Calculated properties

## Nb₃Bi in Pm3̄n, no. 223, (100) surface, terminated by half a layer of Nb over Nb₂Bi
r²SCAN results
outer atoms move out from slab middle (Nb): -0.31 Å

## BaCaZnP₂ in Cmc2₁, no. 36, Ca monovacancy
r2SCAN+rVV10 with HSE06 band edges results
remark: further charges may be stable
transition level above valence band (+2/0): 0.10 eV
transition level below conduction band (+2/0): 1.10 eV
transition level above valence band (0/-2): 0.24 eV
transition level below conduction band (0/-2): 0.95 eV

## NiIn(BO₃)₂ in P1̄, no. 2, (011) surface, terminated by O over O and NiInB₂O₂, from the bulk band edges
r2SCAN+U results
ionization energy: 7.63 eV

## Y₂AgAu₃Al₄ in P4̄m2, no. 115, (112) surface, terminated by AuAl over Y₂AgAuAl₂
r²SCAN results
tensile surface stress averaged over directions: 1.1 N/m